Calculated properties

## Rb<sub>6</sub>Au<sub>2</sub>IBr<sub>3</sub> (C2, monoclinic)
PET-MAD-S 1.6+D3(BJ) (machine-learned potential) results
compression modulus: 13 GPa

## B<sub>2</sub>SiGe<sub>3</sub>P<sub>2</sub> (C2, monoclinic)
GGA-PBEsol results
compression modulus: 111 GPa